DFT results

formula & symmetry & functional & remark & mixing enthalpy with respect to Pm InSbSe and Pm InSbS [meV atom⁻¹] \\
\hline
monoclinic In₄Sb₄Se₃S & Cm & OFR2 & doubtful: it includes the strain energy of another functional's geometry & -0.039 \\